Simulation summary

With GGA-PBEsol, we obtain for tetragonal BaTcP in P4/nmm an E_form of -0.75 eV per atom.

With r²SCAN, we obtain for monoclinic K2SnSe3 in C2/m a density of 3.47 g/cm³, a decomposition energy (negative if stable) of 11 meV/atom and a cohesive energy Ec of 3.13 eV per atom. Measurements on K2SnSe3 (triclinic, P-1) find a density of 3.53 g/cm³ (single crystal, calculated from X-ray cell).

With r2SCAN+D4, we obtain for TeS2 in Pbca a magnetic moment of 0.00 μB/atom.

Calculations on rhombohedral BS (start: r²SCAN) with GW (G₀W₀@r2SCAN) yield a calculated energy band gap of 3.45 eV. Experimentally, it has an optical gap of 3.1 eV (rhombohedral (r-BS), powder, absorption onset at 400 nm, p-type, UV-vis absorption).

Calculations on trigonal NaFe2F6 in P312 with r2SCAN+U yield an average volume per atom of 13.0 Å³/atom.

With r²SCAN, we obtain for TlIn(SeO4)2 in P321 an average volume per atom of 16.3 Å³/atom.

Calculations on orthorhombic LiBaCl3 in C2221 with r2SCAN+rVV10 yield an E_form of -2.63 eV per atom.

Calculations on Zr2O3Se in P-3m1 with r²SCAN yield an average volume per atom of 14.8 Å³/atom.

Calculations on orthorhombic Ce2MnN3 in Immm with r²SCAN yield a transport spin polarization for the optimal current direction of 0.0 %, a maximum altermagnetic splitting ΔE_max of 0.00 eV and an average altermagnetic (AM) splitting of opposite-spin bands of 0.000 eV.

With r2SCAN linear response, Monte Carlo, we obtain for Na5Co2S4Br in I4mm a Néel point calculated by the linear-response method of 143 K.

With r2SCAN+rVV10, we obtain for tetragonal KCuTe2 in I-4m2 a magnetic moment of 0.00 μB/atom.

Calculations on LiNiFeO3 in P3m1 with r²SCAN yield a magnetic moment of 0.00 μB/atom.

With HSE06, we obtain for tetragonal BiOI in P4/nmm a calculated direct gap Eg^dir of 2.63 eV. Experimentally, BiOI (P4/nmm) has a smallest direct gap of 1.94 eV (298 K, optical absorption).

With r²SCAN, we obtain for monoclinic Li2Mg5B4N8 in C2 a density of 1.88 g/cm³ and a cohesive energy Ec of 4.97 eV per atom.

With evGW0, we obtain for triclinic Cs2Zn3Nb2S9 in P1 a calculated energy band gap of 3.77 eV.

Calculations on cubic MnFe2As in Fm-3m with GGA-PBE yield an E_form of -0.03 eV per atom.

Calculations on orthorhombic Sc2S3 in Fddd (spin-paired calculation) with r²SCAN yield an average volume per atom of 21.4 Å³/atom.

Calculations on orthorhombic NaTcO(AsO4) in Pna21 with r²SCAN yield a density of 4.06 g/cm³, a decomposition energy (negative if stable) of 31 meV/atom and a cohesive energy Ec of 4.69 eV per atom.

Calculations on orthorhombic TiCuBe4 in Cmmm with r²SCAN yield a density of 4.06 g/cm³, a decomposition energy (negative if stable) of 51 meV/atom, a cohesive energy Ec of 4.15 eV per atom and a DOS(EF) of 0.37 per eV per atom.

Calculations on orthorhombic CsNiTaTeSe2 in Cmcm with r2SCAN+rVV10 yield a calculated energy band gap of 0.00 eV.

With r²SCAN, we obtain for trigonal AgCl in P3m1 an E_form of -0.60 eV per atom. Measurements on AgCl (Fm-3m) find a formation enthalpy of -127.07 kJ/mol (298.15 K).

With PBE+U, we obtain for ilmenite-type MnGeO3 in R-3 a magnetic moment of 0.00 μB/atom.

Calculations on rhombohedral PbHgF4 in R-3m with r²SCAN yield an average volume per atom of 15.7 Å³/atom.

Calculations on rhombohedral MoF3 in R-3 with r2SCAN+U yield a maximum local moment m_max of 1.78 μB, a spontaneous magnetization of 0.00 T and an energy change from FM to the most stable non-FM ordering of -1 meV per magnetic atom. In the lab, MoF3 (rhombohedral VF3 type, R-3c) shows an ordered moment of 3 μB (for Mo, approximate, neutron diffraction).

With r²SCAN, we obtain for monoclinic CsAgFeF6 in C2/c a maximum altermagnetic splitting ΔE_max of 0.20 eV, an average altermagnetic (AM) splitting of opposite-spin bands of 0.040 eV and an energy gain of the most stable altermagnetic configuration over the lowest non-altermagnetic one of 45.8 meV per magnetic atom.

With rev-vdW-DF2, we obtain for orthorhombic Th2SeS3 in Pmc21 an E_form of -2.08 eV per atom.

With GGA-PBE, we obtain for hexagonal ZrTiO4 in P6422 a density of 2.47 g/cm³ and a cohesive energy Ec of 7.09 eV per atom. Experimentally, ZrTiO4 (orthorhombic, Pbcn) has a density of 5.15 g/cm³ (theoretical density from unit cell).

With r²SCAN, we obtain for cubic EuThIr4 in F-43m (remark: the magnetic order is undecided) a magnetic moment of 1.14 μB/atom.

Calculations on monoclinic Fe2SiO4F2 in C2 with GGA-PBE yield a density of 2.49 g/cm³, a decomposition energy (negative if stable) of 127 meV/atom and a cohesive energy Ec of 5.18 eV per atom.

Calculations on cubic Zn4Te3S in P-43m (start: r²SCAN) with GW (G₀W₀@r2SCAN) yield a calculated energy band gap of 2.35 eV.

Calculations on monoclinic PbTi3O7 in P21/m with r²SCAN yield an E_form of -2.98 eV per atom.

With r2SCAN+rVV10, we obtain for AgHgSI in P2/m a density of 6.90 g/cm³, a decomposition energy (negative if stable) of -6 meV/atom and a cohesive energy Ec of 2.37 eV per atom. Experiment gives AgHgSI (high-temperature orthorhombic) a density of 6.67 g/cm³ (directly measured density).